First-principles data

With B3LYP-D4/C-PCM, we obtain for the aqueous oxidation of the Ge-Si bond of Ge(SiH3)(OH)2-SiH3 (a cluster model of SiGe) by H2O2 (1 further explicit water, etchant at 1 mol/L, multistep oxidation) (remark: this method missed its lab check; ωB97M-V's barriers for Ge and SiGe are far above those from measured etch rates) a Gibbs free energy rise ΔG (25 °C, between the two barrier-defining points of ωB97M-V) of 84.6 kJ/mol.